Calculated properties

According to hybrid DFT (HSE06), phosphorus oxynitride (PON) [Pna21, No. 33] has a volume per atom of 14 Å^3/atom.
According to hybrid DFT (HSE06), SnCaTe2 [P4/nmm, No. 129] has a calculated minimum direct band gap of 0.90 eV.
According to Boltzmann equation in r2SCAN, IrPS [Pmn21, No. 31] (temperature: 300) has an avg. lattice thermal conductivity (LTC) at 300 K with the r2SCAN meta-GGA of 55.5 W m⁻¹ K⁻¹.
At the r2SCAN+rVV10 level, Ti3O5F [P4/mmm, No. 123] shows a volume per atom of 10 Å^3/atom.